compound	case	functional	shortest bond from adsorbate F to surface Zn [Å]	shortest bond from adsorbate Si to surface O [Å]	largest change in Si-F bond length on adsorption [Å]
SiF4 adsorbed on bare wurtzite ZnO(10-10)	coverage 0.75 per nm², intact	r2SCAN+rVV10	2.00	1.68	0.211